compound  theory  remark  enthalpy of the singlet transition state relative to the separated reactants at 298 K [kJ/mol]
gas-phase reaction TaBr2F3 + HF → TaBrF4 + HBr  CCSD(T)//ωB97X-D3(BJ)  the same calculation in ωB97M-V missed its lab check on activation energies; its basis overbinds saddles with such heavy atoms, so the barrier is probably too low  -12.0